PdZrWS6 (Cm, monoclinic), point defect Bi_S (site 3 of 6), 1 out of 18 by MACE-MPA-0 (machine-learned potential) (remark: doubtful: it includes the strain energy of another functional's geometry) → energy of substitution 0.57 eV
TaMo3S4Se4 (P3m1, trigonal), point defect As_Se (site 2 of 4), 25% As-doped by PBE (remark: doubtful: the average over energy may be far from the value at the Fermi level itself, and can even change the other way) → density of states within about 0.4 eV of the Fermi energy 0.401 states/eV per atom